Calculated properties

With HSE, we obtain for C incorporated on the Al sublattice in alpha-AlF3 [R-3c] a d_NN(C–F) at q = -4 of 1.57 angstrom and a C displacement from the ideal lattice site, charge state -4 of 1.84 angstrom.
With r²SCAN, we obtain for an In atom (bonded to 6 O at 2.05 to 2.55 Å) in amorphous indium gallium oxide with an atomic In:Ga ratio of 1:5 (undefected host, quenched structure no. 3) (remark: such values missed their lab check, which had only other elements; a learned potential made the glass) a ¹¹⁵In NMR quadrupolar coupling parameter C_Q of 252 MHz and a η_Q of 0.55.
With LAK on r2SCAN geometries, we obtain for an O atom (bonded to 1 In, 1 Ga and 2 Zn; 3.16 Å from the defect) at interstitial H (charge +1; as a hydroxyl; nearest metals Ga at 2.7 Å, Ga at 2.7 Å, In at 2.8 Å, In at 2.8 Å and In at 3.0 Å) in a-InGaZnO (In:Ga:Zn = 4:1:1) (remark: such values missed their lab check; a learned potential made the glass) a NQCC C_Q for ¹⁷O of -2.89 MHz.
Calculations on the band of the C-C stretch of CH3 bonded to C (mixed with the rock of CH3 bonded to C; the 3rd highest in wavenumber of 3 such; one mode per cell) at the reacting site after the step O-H* + Hf(NEtMe)4 → O-Hf(NEtMe)3* + HNEtMe on Ge(100)-(2×1):H,OH (one of each per dimer, OH at the same end of every dimer in a row) (1.3 nm² surface cell) with r2SCAN+rVV10 (remark: the product may have lower forms) yield a vibrational frequency in the harmonic approximation of 907 cm-1 and a ν̃_harm with H replaced by ²H of 731 cm-1.